With transition-state theory on HSE06-D3(BJ)//r2SCAN+rVV10, we obtain for methoxo(methyl)bis(methylcyclopentadienyl)hafnium adsorbed on a full inhibitor layer of trimethoxy(propyl)silane (bound by Si(nPr)(OMe)3 + H* → SiC5H13O2* + CH4O; 2.8 per nm²), less one molecule per cell, on non-crystalline SiO2 with 4.1 surface OH groups per square nanometer (1.45 nm² cell, gas at 10 Pa) (remark: not checked against measurements; one patch of a glass that a learned potential made; the slab has a lower form; with estimated vibrations) a log10 of the equilibrium fractional coverage of the molecular (non-dissociated) precursor state at 250 °C, ignoring its reactions of -7.1.